Calculated properties

Q: What does PBEsol on HSE06 geometries give for Mo on In's site in bixbyite In2O3 (Ia-3) (charge +1, spin 1, on the In site with 6 O at a mean 2.19 Å, about C2 symmetry, nucleus: In with 6 O at 2.12 to 2.30 Å, 3.39 Å from the atom with the most spin, mean of 2 alike) (remark: the isotropic part lacks core polarization)?
A: The isotropic hyperfine coupling constant a_iso for ¹¹⁵In is 85.7 MHz and the ¹¹⁵In dipolar hyperfine coupling T (A∥ = A_iso + 2T) is 1.08 MHz.

Q: What does DD-PBE0 on HSE06 geometries give for substitutional yttrium on the lanthanum site next to substitutional yttrium on the lanthanum site (YLa–YLa) in A-lanthanum sesquioxide (charge -1, spin 1/2, about C1 symmetry, nucleus: La with 7 O at 2.36 to 2.89 Å, 3.73 Å from the atom with the most spin) (remark: the defect's images may have set the spin's place)?
A: The Voronoi atomic spin population ρ is 0.064 electrons.

Q: What does r2SCAN on HSE06 geometries give for substitutional titanium on the hafnium site next to substitutional yttrium on the hafnium site (TiHf–YHf) in polar orthorhombic hafnium(IV) oxide (Pca21) (charge 0, spin 1/2, about C1 symmetry, nucleus: Ti with 7 O at 1.88 to 2.29 Å, part of the defect, 2.15 Å from the atom with the most spin) (remark: a lower, rearranged state exists; the electron may be partly the host's own)?
A: The Voronoi atomic spin population ρ is -0.033 electrons.

Task: estimate the G0W0@r2SCAN + r2SCAN relaxation energies result for ruthenium at an interstitial site (Ru_{i}) in zinc-blende ZnS (F-43m) (remark: a lower state may be missing; less sure for a partly filled d or f shell; the host's gap may be too narrow; not converged with the cell's size; not checked against measurements).
Answer: E(2+/+) - E_VBM 1.59 eV

Q: What does r2SCAN on HSE06 geometries give for substitutional lanthanum on the zirconium site next to substitutional tantalum on the hafnium site (LaZr–TaHf) in hafnium zirconate (HfZrO4) (Pc) (polar orthorhombic phase, Hf and Zr in alternate (001) planes, charge -1, spin 1/2, about C1 symmetry, nucleus: O with 1 Ta at 2.14 Å, 2 Zr at 2.14 to 2.29 Å and 1 Hf at 2.20 Å, 2.14 Å from the atom with the most spin) (remark: the sign means little, as η is near 1)?
A: The ¹⁷O quadrupole coupling constant is -1.01 MHz.

Q: What does HSE06 give for a V_O–2H complex near the o-HfO2(100)/a-SiO2 interface (depth into orthorhombic HfO2 from interface 1: 0.7 Å) (remark: one site in one model; this method missed its lab check)?
A: The E_t − E_V (+2/0, o-HfO2) is 4.36 eV and the E_t − E_V (0/-1, o-HfO2) is 5.71 eV.

Task: estimate the HSE06 result for substitutional strontium on the zirconium site (SrZr) in monoclinic zirconium(IV) oxide (P21/c) (net spin moment: 1 μB for charge +1, 0 μB for charge 0) (remark: the same atoms are lower as another defect; such values missed their lab check).
Answer: ħΩ (charge +1, +1/0 configuration coordinate) 28 meV, relaxation energy in charge state 0, from the equilibrium geometry of charge state +1 1.45 eV, Huang–Rhys S of the final charge state 0 after a vertical transition at the geometry of charge state +1 41, ħΩ (charge 0, +1/0 configuration coordinate) 32 meV and spectral width of the emission at T = 0 K (e⁻ capture, initial q = +1) 0.56 eV

Q: What does DD-PBE0 on HSE06 geometries give for substitutional zirconium on the silicon site next to copper at an interstitial site (Zr_{Si}–Cu_{i}) in low quartz (silicon(IV) oxide) (charge 0, spin 1/2, about C1 symmetry, nucleus: Cu with 3 O at 2.13 to 2.44 Å and 1 Zr at 2.61 Å, part of the defect and with the most spin) (remark: this charge is never the stable one)?
A: The Voronoi atomic spin population ρ is 0.420 electrons.

Q: What does rev-vdW-DF2//r2SCAN+rVV10 give for the reaction AsH2C(CH3)3(g) → AsHC(CH3)3* + H* (dissociative adsorption) at the two atoms of one dimer (bare As and bare As) on clean GaAs(001)(2×4)-β2 (outermost-layer dimer, 2.55 nm² slab cell) (remark: not checked against measurements)?
A: The ΔE_rxn from the separated reactants to the product is 0.99 eV and the ΔE_rxn from the separated reactants to the product, at the most favourable site found is -0.63 eV.

Q: What does r2SCAN on HSE06 geometries give for substitutional magnesium on the aluminum site next to substitutional magnesium on the aluminum site (MgAl–MgAl) in α-aluminum(III) oxide (R-3c) (charge -1, spin 1/2, about C1 symmetry, nucleus: O with 4 Al at 1.87 to 2.02 Å, 2.51 Å from the atom with the most spin)?
A: The Voronoi atomic spin population ρ is 0.135 electrons.

Task: estimate the rev-vdW-DF2 result for the band of the symmetric N-H stretch of weakly hydrogen-bonded NH2 bonded to Si (2 modes per cell) at the reacting site after the step Ru(dmbd)(CO)3 → Ru(dmbd)(CO)2* + CO (dmbd = 2,3-dimethylbutadiene) on β-Si3N4(0001) with 6.0 NH2 and 6.0 NH per nm² (1.5 nm² cell) (remark: not checked against measurements; the product may have lower forms).
Answer: absolute IR intensity A per cell (E-field perpendicular to the surface) 15 km/mol

Q: What does RPBE at r2SCAN's lattice give for Zr on Al's site next to interstitial N in wurtzite AlN (P63mc) (charge -2, Cs symmetry, local vibrational mode: the highest of 3)?
A: The harmonic frequency calculated in the 72-atom host supercell with one k-point is 1050 cm⁻¹.